Compound  Symmetry  Case  Functional  Remark  Result  observed
MnSb2F12  -  Sn substituting for Sb in a sheet, 25% Sn  r²SCAN  doubtful  conduction band minimum below the vacuum level 8.97 eV  -
PbSnS2  C2/m  (100) surface, 20.6 Å film  HSE06  -  computed band gap 0.90 eV  bulk PbSnS2 (Pnma): optical gap 1.05 eV
Ga4TeSeS2  P3m1, #156  -  r²SCAN0  -  computed maximum bandgap in the neighbourhood of the Fermi energy 2.096 eV; computed energy separation between the highest filled and lowest empty states 2.096 eV  -
monoclinic GaTe  -  freestanding sheet, 2 monolayers  LDA  -  ionisation energy 5.05 eV  GaTe (C2/m): ionisation energy 4.95 eV
W2MoSi6  I4/mmm  (110) surface, 6.8 Å film  optB88-vdW  doubtful: it includes the strain energy of another functional's geometry  specific surface energy 2.32 J/m²  -
SnO2  P3121  (0001) surface, 10.4 Å film  HSE06  -  computed minimum direct energy gap 3.318 eV  bulk SnO2 (tetragonal, P42/mnm): band gap 3.6 eV
Li2Au3Sn  C2/m, #12  -  SevenNet-0 (machine-learned potential)  -  B0 57 GPa  -
zincblende Si0.5Ge0.5  F-43m, #216  (1 1 0) surface plane, 5.9 Å thick hydrogen-passivated film  GGA-PBE  -  ionisation energy 4.72 eV  -
Zn3S2Se  Cm, #8  -  GGA-PBEsol  -  Zn–neighbour distance averaged over the 4 closest atoms 2.360 Å  -
RbCuTiPN  Pmm2, #25  -  GGA-PBEsol  -  cell volume per atom 19.9 Å3/atom  -
In3PSb2  Imm2, #44  (0 1 0) surface plane, 20.1-Å-thick slab  GGA-PBE  -  conduction band minimum below the vacuum level 4.31 eV  -
TaNbN2  -  (010) film, about 12 Å thick (on the ordered crystal's own axes)  GGA-PBE  -  vacuum work function 3.87 eV  -
CdSnSiGeO7  P1, #1  -  GGA-PBEsol  -  enthalpy of formation -1.95 eV atom⁻¹  -
ZrTiN  Cmmm, #65  O-on-N substitution (next to 4 Ti and 2 Zr), site fraction 1/8  GGA-PBE  -  cell length a 7.033 Å; unit-cell edge length b 7.681 Å; c 3.174 Å; avg. dopant–NN distance (6 neighbors) 2.174 Å; relative change in mean atomic volume -0.001 %  -
SnPt3S3Se3Te2  Pm, #6  -  r²SCAN  doubtful: it includes the strain energy of another functional's geometry  enthalpy of mixing ΔH_mix from the Pm end members Pt4S3Se3Te2 and Sn4S3Se3Te2 11.74 meV atom⁻¹  -
GaAlPSb  R3m  (11-20) surface, 8.2 Å film  GGA-PBEsol  -  ionisation energy 4.90 eV  -
Al2BP3  P3m1  Cd substituting for Al (site 1 of 2), 1 in 8  r²SCAN  -  cell length a 3.646 Å; c 9.267 Å; avg. dopant–NN distance (4 neighbors) 2.470 Å; relative change in mean atomic volume 1.183 %  -
Si2CGe  P3m1  (11-20) surface, 3.5 Å film  PET-OMat-S (machine-learned potential)  -  specific surface energy 0.65 J/m²  -
YAgTe2  P-42_1m, #113  (1 0 0) surface plane, 3.5-Å-thick slab  HSE06@PBE  -  computed band gap 1.83 eV  -
ordered Cs0.5Rb0.5  Pm-3m, #221  (1 1 0) surface plane, 20.3-Å-thick slab  MS2  doubtful  density of states N(E) averaged over approximately EF ± 0.2 eV 0.994 states/eV per atom  -
PtAgCuZn  -  (110)-oriented film, slab thickness of about 9 Å, indexed in the ordered cell, Ag atoms nearest the surface replaced with Cd  GGA-PBEsol  doubtful  density of states N(E) averaged over approximately EF ± 0.2 eV 0.408 states/eV per atom  -
MgZn2O3  Immm, #71  (0 0 1) surface plane, 18.0-Å-thick slab  GGA-PBEsol  -  average distance from each atom to its closest neighbor 2.086 Å; slab thickness d between the centres of the outermost atoms 16.35 Å; shortest interatomic distance 2.014 Å  -
ordered Mg0.5Zn0.5Se  P6_3mc, #186  -  PET-OMAD-S (machine-learned potential)  without LO-TO splitting  ω_max(Γ) 326 cm^-1  -
ordered GaTe0.75Se0.25  P3m1, #156  S-on-Se substitution, site fraction 1/4  PBEsol+D4+SOC  doubtful: it includes the strain energy of another functional's geometry  substitution energy -0.18 eV  -